chalcopyrite AgAlS2 (space group I-42d) by r2SCAN+D3(BJ) (remark: doubtful: it includes the strain energy of another functional's geometry) → ΔEf -0.95 eV/atom
Zn2Sn (space group Fm-3m, #225) by MS-B86bl → ΔEf 0.14 eV/atom